ordered SnZr0.5Ti0.5O3 [P4/mmm], at the lattice parameters of Pb2ZrTiO6 by HSEsol -> computed bandgap energy 2.16 eV
AlP [P63/mmc] by r2SCAN+rVV10 -> average volume per atom 25.9 A^3/atom
ordered W0.25Mo0.75S2 [Pmm2], at a pressure of 3 GPa by HSE06@PBE -> computed min. direct gap 1.822 eV
VTaO5 [Pmn21], -3% equibiaxial strain in (100) by GGA-PBE -> unit cell dimension a 3.847 Å, b lattice parameter 3.861 Å, unit-cell edge length c 12.10 Å, crystallographic density Dx 5.761 g cm⁻³, average nearest-neighbour interatomic distance 1.795 Å, min. Ta–1NN distance 1.853 Å